With r2SCAN+D3(BJ), we obtain for Br incorporated on the Se sublattice (Br_Se) (site 7 of 7) in Zr4HfSe7Te3 [#156] (1/21 substitution) a lattice constant a of 3.826 Å, a lattice constant c of 32.05 Å, a mean distance from the doped site to its 3 nearest neighbours of 2.870 Å and a change in volume per atom of 0.134 %. With r2SCAN+D3(BJ), we obtain for a 2D sheet of PdF4 (palladium tetrafluoride) [#64] (3L) a density of states within about 0.2 eV of the Fermi level of 0.437 states/eV per atom. Calculations on the In4P3As (11-20) surface [#160] (8.4 Å thick film) with r2SCAN+D4 (remark: doubtful: it includes the strain energy of another functional's geometry) yield a surface energy of 0.8 J/m2. Calculations on B incorporated on the Si sublattice (B_Si) (site 1 of 4) in Ge3Si [#156] (1/12 substitution) with HSE06 (remark: doubtful: it includes the strain energy of another functional's geometry) yield a substitution energy of 1.4 eV. Calculations on P incorporated on the N sublattice (P_N) in LaBaNO [#26] (with 25% phosphorus) with r2SCAN yield a calculated widest gap near the Fermi level of 1.625 eV and a calculated gap between filled and empty levels of 1.625 eV. With r2SCAN+D3(BJ), we obtain for Sb incorporated on the Ni sublattice (Sb_Ni) in O1-nickel dioxide [#164] (1/9 substitution) a lattice constant a of 2.826 Å, a mean distance from the doped site to its 6 nearest neighbours of 1.986 Å and a change in volume per atom of 3.580 %. Calculations on a neutral vacancy on the Ba sublattice (V_Ba) (site 2 of 2) in Ba3Sc2BiO9 (barium scandium bismuth oxide) [#164] (30-atom host supercell) with PBEsol yield a mean outward shift of the defect site's first shell of neighbours of 0.055 Å and a largest shift of a host atom of 0.117 Å. Calculations on the (100) surface of Al5AsSb4 [Imm2] (8.6 Å film) with r2SCAN+rVV10 yield an ionization potential of 5.2 eV. With r2SCAN+rVV10, we obtain for TiSnPtSe6 (titanium tin platinum selenide) [#149] (remark: doubtful: the cell and its end members may not have kept one structure) an energy of mixing from Sn2PtSe6 and Ti2PtSe6 in the P-31m structure of 54.18 meV/atom. Calculations on Pb incorporated on the Al sublattice (Pb_Al) (site 1 of 3) in intermetallic Ca2MgAu3Al4 [#21] (1/12 substitution) with PET-OMAD-S (machine-learned potential) yield a substitution energy of 1.3 eV. Calculations on intermetallic Ta3In [#123] with vdW-DF-cx yield a density of states within about 0.4 eV of the Fermi level of 0.592 states/eV per atom. With r2SCAN, we obtain for Si2CGe [#8] a lattice constant a of 8.285 Å, a lattice constant b of 3.427 Å, a lattice constant c of 6.129 Å, a density of 3.641 g/cm³, a mean distance to the nearest neighbour of 1.971 Å and a β of the conventional cell of 132.4 °. With PBEsol, we obtain for Ta incorporated on the W sublattice (Ta_W) (site 2 of 2) in TiW2NbO8 (titanium tungsten niobium oxide) [#25] (1/4 substitution) (remark: doubtful) a lattice constant c of 8.275 Å. Calculations on a 2D sheet of Cu2SnBr6 (copper tin bromide) with r2SCAN+D3(BJ) yield an ionization potential of 6.0 eV. Calculations on the (10-10) surface of Zr2Ge [P-62m] (19.2 Å film) with optB86b-vdW yield a density of states within about 0.2 eV of the Fermi level of 0.854 states/eV per atom. Calculations on H incorporated on the O sublattice (H_O) (next to 2 Cu) in Sr2CuO3 (distrontium cuprate) [#71] (with 3.7% hydrogen) with HISS yield a density of states within about 0.4 eV of the Fermi level of 0.081 states/eV per atom. With r2SCAN, we obtain for intermetallic IrCo2AgAl4 [#166] a lattice constant a of 4.182 Å, a lattice constant c of 20.64 Å, a density of 8.379 g/cm³, a mean distance to the nearest neighbour of 2.507 Å and a shortest distance between two atoms of 2.480 Å. With PBEsol, we obtain for F incorporated on the O sublattice (F_O) (6-fold site) in antiferrodistortive strontium titanate (1/24 substitution) (remark: doubtful) a net spin moment of the cell of 0.418 μB and a largest spin moment on one atom of 0.054 μB. Calculations on Ni3Si4 (nickel silicide) [#166] with HSE06 yield a density of states within about 0.4 eV of the Fermi level of 0.241 states/eV per atom. Calculations on Ga incorporated on the Si sublattice (Ga_Si) (next to 3 Mo, 5 Si and 2 W) in MoW3Ge2Si6 [#12] (1/18 substitution) with OFR2 yield a density of states within about 0.4 eV of the Fermi level of 0.192 states/eV per atom. Calculations on a neutral vacancy on the Au sublattice (V_Au) (next to 5 In and 1 Sb) in Au4In3Sb (gold indium antimonide) [#139] (32-atom host supercell) with HSE06 (remark: doubtful) yield a density of states within about 0.4 eV of the Fermi level of 0.301 states/eV per atom. Calculations on Zr incorporated on the Sr sublattice (Zr_Sr) (site 3 of 3) in Sr3CaRu2O9 (strontium calcium ruthenium oxide) [#14] (1/12 substitution) with r2SCAN+D3(BJ) (remark: not the ground state) yield a net spin moment of the cell of 22 μB and a largest spin moment on one atom of 1.627 μB. With r2SCAN, we obtain for the intermetallic TaMo (001) surface [#47] (11.4 Å thick film) a density of states within about 0.2 eV of the Fermi level of 0.749 states/eV per atom. Calculations on a neutral vacancy on the Si sublattice (v_Si) (next to 3 Ge, 4 Mo, 2 Si and 1 V) in Mo3VGe5Si3 [#6] (24-atom host supercell) with LDA yield a density of states within about 0.4 eV of the Fermi level of 0.478 states/eV per atom.